Simulation summary

1. reaction Mo((CH3)3CN)2(N(CH3)2)2(g) + 6 AlH3(N(CH3)3)(g) → Mo(s) + 6 AlH2(N(CH3)2)(g) + 4 N(CH3)3(g) + 3 C2H6(g): ωB97M(2) with measured sublimation enthalpies (remark: the same calculation in ωB97M-V missed its lab check) ΔH_298K for the reaction 0.76 eV
2. reaction Ru(PF3)5(g) + 15/2 H2(g) + 5 NH3(g) → Ru(s) + 5/2 N2(g) + 5 PH3(g) + 15 HF(g): CCSD(T) with measured sublimation enthalpies ΔH_298K for the reaction 11.54 eV